{"formula": "bare W(110) surface versus an amorphous Si3N4 surface with 4.3 NH2 per nm² and 4.3 NH per nm²", "case": "initial uptake of TaCl5 with no inhibitor, precursor pressure of 10 Pa", "xc": "transition-state theory on rev-vdW-DF2//r²SCAN+rVV10 (no better than guessing on published processes)", "remark": "this method missed its lab check on sticking probabilities; first steps on ideal surfaces, not a film's selectivity; one patch of a glass that a learned potential made; the slab has a lower form; this approach missed its lab check on selectivity; uptake on W(110) may be too high", "log10 of the W(110)/Si3N4 uptake rate ratio at 250 °C": 0.0, "log10 of the W(110)/Si3N4 uptake rate ratio at 400 °C": 0.0, "log10 of the W(110)/Si3N4 uptake rate ratio at 550 °C": 0.4}